Computed values

bare Ru(0001), surface Ru atom (bonded to 9 Ru, and to N of the adsorbate; 0.1 Å above the adsorbate-free surface's top heavy atom) beside intact adsorbed MeNH2, coverage 0.99 per nm² | r²SCAN+rVV10 | d<sub>min</sub>(Ru–Ru) 2.62 Å | max. Ru-Ru bond distance 2.73 Å | Ru–N bond length to the adsorbate 2.20 Å